Calculated properties

| Compound | Symmetry | System | Functional | Remark | Result | measured |
|---|---|---|---|---|---|---|
| AuTl₂PTe₄ | I4̄2m | - | r2SCAN+rVV10 | - | mass per unit volume 7.92 g/cc; E_coh per atom 2.83 eV atom⁻¹; density of states at the Fermi energy 0.113 per eV per atom | - |
| MnThSi | Pnma | - | r2SCAN with spin-orbit coupling in second variation | - | μ_orb of the most magnetic atom (r2SCAN) -0.017 μB | - |
| Co5Be2B | I4/mmm | - | DFT-r2SCAN | the magnetic order is undecided | maximum local magnetic moment 2.18 μB; J_s 0.78 T; spin polarization ratio at the Fermi energy (absolute value) 25 %; energy of the lowest non-ferromagnetic order relative to the ferromagnetic state 3 meV per magnetic atom | - |
| BiTe₂ClO₅ | Cm | - | r2SCAN+rVV10 | - | mean atomic volume 18.0 Å³ per atom | - |
| Ti₃Fe₃Mn₂O₁₂ | P1 | - | r2SCAN+U | - | E_f -2.47 eV atom⁻¹ | - |
| Ni₅Sb | P6̄2m | - | DFT-r2SCAN | - | E_f -0.03 eV atom⁻¹ | - |
| IrNdAsH | P4/nmm | - | DFT-r2SCAN | - | mass per unit volume 10.58 g/cc; signed distance to the hull of all other phases (positive above) 98 meV/atom; density of states at the Fermi energy 0.31 per eV per atom | - |
| GaZnIr₄KAs₂ | P4/mmm | - | DFT-r2SCAN | - | net spin moment 0.00 Bohr magnetons per atom | - |
| Sb₂SeCl | R3̄m | - | r2SCAN+rVV10 | - | net spin moment 0.00 Bohr magnetons per atom | - |
| Ca₃SrSi₂ | I4̄2d | - | DFT-HSE06 | - | calculated minimum direct energy gap 0.93 eV | - |
| V₃SiB₅ | Cmcm | - | DFT-PBE | - | bulk modulus 260 GPa | - |
| Rb3NiO2(O2)2 | P1 | - | r2SCAN+U | - | E_f -1.06 eV atom⁻¹ | - |
| AlIr₃NiSi₃ | R3 | - | DFT-r2SCAN | - | E_f -0.69 eV atom⁻¹ | - |
| TlO | R3̄m | - | HSE06+D3 | - | mean atomic volume 16.0 Å³ per atom | - |
| Tl₃SI | P4/nmm | - | rev-vdW-DF2 | - | mass per unit volume 7.11 g/cc; signed distance to the hull of all other phases (positive above) 151 meV/atom | - |
| SrFeZn2H8 | P-3m1 | - | DFT-r2SCAN | - | mean atomic volume 8.8 Å³ per atom | - |
| FeCsO₂ | Pnma | - | DFT-PBE | - | mass per unit volume 4.84 g/cc; signed distance to the hull of all other phases (positive above) -142 meV/atom; E_coh per atom 4.47 eV atom⁻¹ | - |
| SnPbS₃ | C2/m | - | r2SCAN+rVV10 | - | mean atomic volume 25.4 Å³ per atom | - |
| LiCo(SO₄)F (lithium cobalt fluorosulfate) | P1̄ | - | r2SCAN+U | - | mass per unit volume 3.39 g/cc; signed distance to the hull of all other phases (positive above) 6 meV/atom | - |
| Ca₃Mn₂Ge₃O₁₂ (calcium manganese germanium garnet) | I4₁/a | - | r2SCAN+U | - | E_f -2.50 eV atom⁻¹ | - |
| Be₂CuNi₂Hf | Cmmm | - | DFT-r2SCAN | - | E_f -0.33 eV atom⁻¹ | - |
| orthorhombic GeS | Pnma | - | rev-vdW-DF2 | - | E_f -0.33 eV atom⁻¹ | formation enthalpy = -69 kJ/mol (298 K) |
| Mn₃Ni₂F₁₀ | C2/m | transition: Curie | r2SCAN+U fit to orders, mean field | - | mean-field estimate of the Curie point from J_ij fitted to spin-configuration energies 93 K | - |
| Mn₃KO₆ | Ama2 | - | DFT-r2SCAN | - | calculated VBM–CBM gap 0.53 eV | - |